Calculated properties

Crystal & Symmetry & System & Theory & Remark & E_rel (q = +5, from the q = +4 geometry) [eV] & HR factor, q = +5, starting at the q = +4 geometry & Energy of the effective phonon mode at charge +5, 1D configuration coordinate for the +5/+4 transition [meV] & E_rel (q = +4, from the q = +5 geometry) [eV] & HR factor, q = +4, starting at the q = +5 geometry & Energy of the effective phonon mode at charge +4, 1D configuration coordinate for the +5/+4 transition [meV] \\
\hline
polar orthorhombic hafnium dioxide & Pca21 & nitrogen-on-oxygen substitution (N_O), 4-fold Hf-coordinated O site, mean distance 2.18 Å, total magnetic moment 0 μB for q = +5 and 1 μB for q = +4, metastable configuration for q = +5 & HISS & it has rearranged away from the named sites; one charge is never the lowest (negative U); an unsure charge correction; a lower structure may be missing; such values missed their lab check & 1.44 & 41 & 30 & 1.59 & 44 & 32 \\